Calculated properties

Crystal; Case; Functional; Au 6s weight in the hole orbital created by vertical ionization [%]; Au 5d weight in the hole orbital created by vertical ionization [%]; H 1s weight in the hole orbital created by vertical ionization [%]; RMS radius of the orbital vacated by vertical ionization [angstrom]
gaseous AuH; name: gold monohydride; ωB97M-V//ωB97X-D3(BJ); 50; 30; 18; 1.4